Calculated properties

At the r²SCAN+rVV10 level, Zr3Bi2 [Pnma] shows a nearest neighbours (Zr–Bi) of 2.95 Å.

At the r2SCAN meta-GGA level, Ga2Mn5V [I4/mmm, #139] shows a mean Bader basin volume (V) of 12.4 Å³, a mean Bader basin volume (Mn) of 13.8 Å³ and a mean Bader basin volume (Ga) of 16.7 Å³.

According to r2SCAN meta-GGA, Zn5Au2Ag2 [C2/m, #12] has a states at the Fermi level per eV per atom of its element (Ag 4d) of 0.036, a states at the Fermi level per eV per atom of its element (Au 5d) of 0.057 and a states at the Fermi level per eV per atom of its element (Zn 3d) of 0.005.

According to HSE06 hybrid DFT, InHgBr [P4/nmm, #129] has a calculated band gap with spin-orbit coupling of 0.00 eV.

According to r2SCAN meta-GGA, ordered Hf0.5Ti0.5N [R-3m, #166] has a width of hyperbolic range of 0.00 eV and a mean interband ε2 from 800 to 2500 nm of 22.

At the r2SCAN meta-GGA level, TbAsSe [Pnma] shows an absorption of a small sphere in water (400 to 700 nm) of 13 μm²/μm³ and an absorption of a small sphere in water (700 to 1350 nm) of 3.3 μm²/μm³.

At the r²SCAN+rVV10 level, GaZn2Te4 [I-42m, #121] shows a mean Bader charge (Zn) of 0.53 e, a mean Bader charge (Ga) of 0.66 e and a mean Bader charge (Te) of -0.43 e.

According to r2SCAN meta-GGA, PdZrSb2 [P4/nmm, #129] has a nearest neighbours (Pd–Sb) of 2.69 Å, a nearest neighbours (Sb–Sb) of 3.00 Å and a nearest neighbours (Zr–Sb) of 3.10 Å.